[r²SCAN+rVV10] Cu(111) (clean surface), reaction Ru(EtCp)2 → C14H17Ru* + H* (by C-H scission; Ru(EtCp)2 = bis(ethylcyclopentadienyl)ruthenium) at a full inhibitor layer of 1,2,4-triazole (bound by triazole → C2H2N3* + ½ H2; 5.4 per nm²), 1.48 nm² periodic slab model (remark: the inhibitors move aside, over an unknown barrier): partial charge of the reacting C atom at the transition state from Bader analysis = -0.17 e, partial charge of the reacting H atom at the transition state from Bader analysis = -0.15 e
[r²SCAN+rVV10] Ru(0001) (clean surface), reaction [C6H8]H* + RuO4 → [C6H8]ORuO2(OH)* at a full inhibitor layer of 1-hexyne (bound by BuCCH → C6H9* + ½ H2; 6.3 per nm²), 1.57 nm² periodic slab model (remark: an unconfirmed saddle): partial charge of the reacting C atom at the transition state from Bader analysis = -0.09 e, partial charge of the reacting H atom at the transition state from Bader analysis = 0.45 e
[r²SCAN+rVV10] W(110) (clean surface), reaction Hf(MeCp)2Me2 → C14H19Hf* + H* (by C-H scission; Hf(MeCp)2Me2 = dimethylbis(methylcyclopentadienyl)hafnium) at a full inhibitor layer of butanethiol (bound by BuSH → C4H9S* + ½ H2; 6.1 per nm²), less one molecule per cell,, 1.48 nm² periodic slab model (remark: the reference layer relaxed to a lower form): partial charge of the reacting C atom at the transition state from Bader analysis = -0.16 e, partial charge of the reacting H atom at the transition state from Bader analysis = -0.21 e